Simulation summary

Compound & Symmetry & experiment & Functional & Remark & Energy of formation [eV/atom] \\
\hline
monoclinic Hf$_{2}$ZrO & Cc, #9 & - & DFT (LDA) & - & -1.6 \\
cubic quadruple perovskite CaMn$_{7}$O$_{12}$ & - & - & WC & not the ground state; doubtful: it includes the strain energy of another functional's geometry & -1.9 \\
ScRhInAl4 & P4/mmm & - & MS0 & - & -0.6 \\
cubic MoC & F$\bar{4}$3m, #216 & MoC (phase not stated): formation enthalpy = -28.5 kJ/mol (298.15 K) & OFR2 & - & 0.4 \\
hexagonal HfNi$_{7}$ & P$\bar{6}$m2, #187 & - & DFT (PBEsol) & - & -0.2 \\
hexagonal GdCuIn & P$\bar{6}$2m, #189 & - & rMS-RPBEl & doubtful: it includes the strain energy of another functional's geometry & -0.4 \\
rhombohedral Ga$_{5}$Al$_{3}$N$_{4}$As$_{4}$ & R3m, #160 & - & WC & doubtful: it includes the strain energy of another functional's geometry & -0.3 \\
Cs4CrSiBr12 & R-3m & - & hybrid DFT (HSE06) & doubtful: it includes the strain energy of another functional's geometry & -1.3 \\